Within DFT (LDA), monoclinic Al4 As3 P1 (space group Cm) (on the lattice of Ga4PAs3) is found to have a hole effective mass mh* harmonically averaged over directions of 0.339 m_0. tetragonal La1 Na1 O6 Zr2 (space group P4/mmm) was studied in DFT-PBEsol (remark: doubtful), where its hole effective mass mh* harmonically averaged over directions equals 1.341 m_0.